crystal  system  method  remark  E$_{TS}$ relative to neutral DB + HCl(g) [eV]
SiO2 on Si0.5Ge0.5(001) strained to Si  Si dangling bond (backed by two Si and one Ge, a model of the Pb1 centre) near the interface, 1.0 Å into the Si0.5Ge0.5 from interface 1, total charge 0, reaction: Si• + HCl → Si-Cl + H  HISS  one path at one site in one model; a route with other bond changes is lower; not checked against measurements  1.91
Si dangling bond back-bonded to three Si atoms near the HfSiO$_4$/Si(001) interface  0.5 Å into the Si from interface 2, the lower (001) face of Si against HfSiO4, total charge 0, reaction: Si• + HCl → Si-Cl + H  RPBE  one path at one site in one model; a route with other bond changes is lower; the released atom ends up bonded, not free; not checked against measurements  1.35